Simulation summary

compound; space group; theory; result
Ti9Au2C6Cl4; P-31m; DFT-r2SCAN; "ρ_calc 5.76 g/cm^3; energy relative to competing phases 78 meV atom⁻¹; cohesive energy per atom 5.89 eV/atom; electronic density of states at the Fermi level N(EF) 0.28 per eV per atom"
PbUO4 (lead uranate); Cmmm, orthorhombic; DFT-r2SCAN; "ρ_calc 8.41 g/cm^3; cohesive energy per atom 5.86 eV/atom"